First-principles data

Formula, Symmetry, System, Method, Remark, Result
orthorhombic Gd₄GeO₈, No. 62, T = 300 K, r2SCAN, -, percentage ratio of third-order to harmonic forces under classical thermal sampling 15; percentage of the inverse lifetime of heat-carrying phonons due to four-phonon collisions 20; tunnelling contribution as a percentage of thermal conductivity 16
tetragonal RbCaAs, No. 129, -, r2SCAN+rVV10, -, mean atomic volume 34 Å³ per atom
monoclinic SrSnSe₂, No. 8, hole-type charge carriers, r2SCAN with spin–orbit coupling, "The undoped crystal's own electrons and holes change the coefficient by 10 μV/K or more up to 10¹⁸ per cm³ at 600 K and up to 10¹⁹ at 900 K, and the second set's often at heavier doping and lower temperature too. Those values hang on the gap, and on giving electrons and holes the same relaxation time. r2SCAN usually makes a gap too narrow. HSE06 gives these bands a gap of 0.62 eV", absolute Seebeck coefficient S(T = 900 K) at doping level N = 1e+18 cm⁻³ 165 uV/K; absolute Seebeck coefficient S(T = 900 K) at doping level N = 1e+19 cm⁻³ 301 uV/K; absolute Seebeck coefficient S(T = 900 K) at doping level N = 1e+20 cm⁻³ 171 uV/K
rhombohedral barium hexafluoroplumbate (BaPbF₆), No. 148, hole-type charge carriers, HSE06 with spin–orbit coupling, -, absolute Seebeck coefficient S(T = 300 K) at doping level N = 1e+18 cm⁻³ 799 uV/K; absolute Seebeck coefficient S(T = 300 K) at doping level N = 1e+19 cm⁻³ 601 uV/K; absolute Seebeck coefficient S(T = 300 K) at doping level N = 1e+20 cm⁻³ 403 uV/K; absolute Seebeck coefficient S(T = 300 K) at doping level N = 1e+21 cm⁻³ 207 uV/K
cubic double perovskite Ba₂ScTaO₆, -, -, r2SCAN, -, strongest IR peak position 215 cm⁻¹; integrated molar absorption coefficient of the strongest IR band 8792 km/mol; ΣI_IR 13227 km/mol; wavenumber of the highest-lying longitudinal polar phonon 693 cm⁻¹
triclinic cobalt pyroborate (Co₂B₂O₅), No. 2, T = 600 K, r2SCAN+U, -, lattice thermal conductivity (kL) 3.0 W/(m K); κL (isotopically pure) 3.1 W/(m K); lattice thermal conductivity at a grain size of 100 nm 2.6 W/(m K); thermal diffusivity of the lattice 0.84 mm²/s; CV 3.59 MJ/(m³ K); anharmonic phonon linewidth as a percentage of phonon frequency (weighted by heat capacity) 5.2
cubic perovskite BaVO₃, -, "O 1s, reference: IrO2, in space group 136", r2SCAN, -, XPS binding energy referenced to EF 528.76 eV; BE shift -1.24 eV; initial-state term of the binding energy shift ΔEB -1.44 eV; final-state contribution to the core-level shift 0.20 eV
orthorhombic Cu₂SiSe₂S, No. 36, -, r2SCAN, signs depend on the cell's orientation, 51 component of the linear electro-optic tensor r 2.08 pm/V; 42 component of the linear electro-optic tensor r 1.74 pm/V; 13 component of the linear electro-optic tensor r 1.55 pm/V; 33 component of the linear electro-optic tensor r -1.53 pm/V; 23 component of the linear electro-optic tensor r 1.42 pm/V